Calculated properties

Formula & Space group & System & Method & Remark & Result \\
\hline
O_i in a-In-Ga-Zn-O (In:Ga:Zn = 4:2:3) & - & at a site where it rests at charge 0 as a peroxide ion, with O bonded to Ga at 1.96 Å, Zn at 2.07 Å, and O bonded to Zn at 2.19 Å, In at 2.29 Å, In at 2.37 Å & DFT (r2SCAN) & a learned potential made the glass; not checked against measurements, and a related check on crystals missed; one site in one model & (0/2−) charge transition level above the VBM 0.81 eV \\
amorphous SiO2 with 4.1 OH per nm² & - & MoO2Cl2 adsorbed on a full inhibitor layer of CF3COOH (bound by CF3COOH + OH* → C2O2F3* + H2O; 3.4 per nm²), less one molecule per cell,, 1.45 nm² cell & transition-state theory on r2SCAN+rVV10 & not checked against measurements; one patch of a glass that a learned potential made; the slab has a lower form; with estimated vibrations & Arrhenius E$_{des}$ for intact molecular desorption at 400 °C 0.59 eV; log10 of the prefactor of molecular desorption in s⁻¹ at 400 °C 16.4; log10 of the rate coefficient for molecular desorption in s⁻¹ at 250 °C 10.7; log10 of the rate coefficient for molecular desorption in s⁻¹ at 400 °C 12.0; log10 of the rate coefficient for molecular desorption in s⁻¹ at 550 °C 12.8 \\
NH$_{2}$/NH-terminated amorphous Si$_{3}$N$_{4}$ (4.3 NH$_{2}$/nm², 4.3 NH/nm²) & - & reaction N-H* + HfCl4 → N-HfCl3* + HCl at a full inhibitor layer of HCOOH (bound by HCOOH + NH2* → CHO2* + NH3; 4.3 per nm²), less one molecule per cell,, lateral cell area 1.16 nm², under 10 Pa of gas & transition-state theory on HSE06-D3(BJ)//r2SCAN+rVV10 & not checked against measurements; its edge-sharing tetrahedra may be unusually reactive; one patch of a glass that a learned potential made; the slab has a lower form; with estimated vibrations & log10 of the rate constant from the adsorbed state in s⁻¹ at 250 °C -1.1 \\
monoclinic HfO$_{2}$ & P2$_{1}$/c & decohesion between adjacent (001) planes, isostructural with baddeleyite, a < b < c, beta = 100 deg, cleavage plane between adjacent O layers 0.21 Å apart in the bulk & DFT (r2SCAN) & - & energy per unit area to pull the two half-crystals rigidly apart by 0.15 Å 0.189 J m-2; energy per unit area to pull the two half-crystals rigidly apart by 0.3 Å 0.630 J m-2; energy per unit area to pull the two half-crystals rigidly apart by 0.45 Å 1.179 J m-2; energy per unit area to pull the two half-crystals rigidly apart by 0.49 Å 1.332 J m-2; energy per unit area to pull the two half-crystals rigidly apart by 0.6 Å 1.748 J m-2; energy per unit area to pull the two half-crystals rigidly apart by 0.8 Å 2.452 J m-2 \\
amorphous InGaZnO$_{4}$ with a low mass density of 5.24 g cm⁻³ & - & O atom (bonded to 1 In, 1 Ga and 1 Zn; 3.87 Å from the defect) at an O vacancy holding two H (charge +2; as one H on metal and a hydroxyl; the missing O was bonded to 2 Ga and 1 Zn; nearest metals Ga at 1.9 Å, Ga at 1.9 Å, Zn at 2.6 Å, In at 3.6 Å and Ga at 3.8 Å) & DFT (r2SCAN) & not checked against measurements; a learned potential made the glass; without the cell's charged background, about 0.2 eV higher per unit of positive charge; with the core hole its sign may differ & ΔE$_{B}$(O 1s, initial state) with respect to the pristine-film O average 0.22 eV; initial-state O 1s core-level binding energy shift relative to the same atom in the defect-free structure 0.21 eV \\
SiI$_{3}$N(CH$_{3}$)$_{2}$ adsorbed on tetragonal MoSi$_{2}$(110) with mixed Mo/Si termination & - & - & rev-vdW-DF2 & - & shortest bond from adsorbate Si to surface Si 2.60 Å; shortest I–Mo bond length between adsorbate and surface 2.82 Å; d_C–N of the adsorbed species 1.46 Å; d_N–Si of the adsorbed species 1.75 Å; d$_{max}$(Si-I) within the adsorbate 2.94 Å \\
reaction Me-amd* → CH3NC(CH3)NCH2* + H* on Ru(10-15) & - & Me-amd: N,N'-dimethylacetamidinate & rev-vdW-DF2 & not checked against measurements & reaction energy with each species adsorbed separately -0.16 eV \\
neutral O atom interacting with a neutral Sb atom in vacuum & - & lowest state found, impact parameter b = 0, vs. E$_{cm}$ & scalar-relativistic PBE0 & not checked against measurements & minimum interatomic separation R$_{min}$ in a collision at 1000 eV 0.4701 Å; minimum interatomic separation R$_{min}$ in a collision at 3000 eV 0.3033 Å \\
IrSi & Pnma & Si vacancy & PBEsol + defect scattering theory & not checked against measurements; the crystal distorts easily, so it may depend on the cell; only the initial slope, as a whole at.% may add far less; may not be converged with the cell's size; may depend on the cell's size & average residual resistivity per at.% over crystal directions, dilute limit 229 μΩ cm per at.% \\
Ge–Si bond oxidation in Ge(SiH$_{3}$)(OH)$_{2}$-SiH$_{3}$ (SiGe cluster model) by aqueous H$_{2}$O$_{2}$ & - & 4 extra explicit H2O, [etchant] = 1 M, multistep oxidation pathway & r2SCAN-D4/SMD//B3LYP-D4 & this method missed its lab check; in ωB97M-V/SMD it lies below a neighboring minimum, so is no barrier from that side & relative Gibbs free energy of TS1 (Si-O bond forming and 2 H transfers, 25 °C, separated reactants set to zero) 54.8 kJ/mol \\
neutral Al atom interacting with a neutral Pt atom in vacuum & - & lowest state found, impact parameter b = 0, vs. E$_{cm}$ & scalar-relativistic Hartree-Fock & not checked against measurements & minimum interatomic separation R$_{min}$ in a collision at 300 eV 0.798 Å; minimum interatomic separation R$_{min}$ in a collision at 1000 eV 0.564 Å; minimum interatomic separation R$_{min}$ in a collision at 3000 eV 0.393 Å \\
an isolated pair of neutral Fe and Ge atoms & - & lowest electronic state found, relative to the separate atoms & scalar-relativistic r2SCAN & not checked against measurements & V(r = 0.25 Å) 8743.1 eV; V(r = 0.3 Å) 5687.5 eV; V(r = 0.35 Å) 3910.5 eV; V(r = 0.4 Å) 2643.8 eV; V(r = 0.45 Å) 1823.3 eV; V(r = 0.5 Å) 1295.5 eV \\